First-principles data

monoclinic Li2Cu2PuSe4 (C2/m) | r²SCAN | nearest neighbours (Cu–Se): 2.43 Å | nearest neighbours (Li–Se): 2.68 Å | nearest neighbours (Pu–Se): 2.83 Å
LiNi2AtO6 (R3) | r2SCAN+U | nearest neighbours (At–O): 2.01 Å | nearest neighbours (Li–O): 2.02 Å | nearest neighbours (Ni–O): 2.03 Å
rhombohedral Sc8P3NS3 (R-3m) | r²SCAN | nearest neighbours (Sc–N): 2.32 Å | nearest neighbours (Sc–P): 2.55 Å | nearest neighbours (Sc–S): 2.62 Å
tetragonal ScTiCo (P4/nmm) | r²SCAN | nearest neighbours (Ti–Co): 2.41 Å | nearest neighbours (Sc–Co): 2.53 Å